compound & symmetry & case & theory & mean Mg–C distance over 4 neighbors of the defect Mg atom in a 96-site cell with one k-point [Å] & total spin magnetic moment [Bohr magnetons] \\
\hline
4H-SiC & P63mc & Mg on Si's site, 4H polytype, charge 0, C3v symmetry & r2SCAN & 2.101 & 2 \\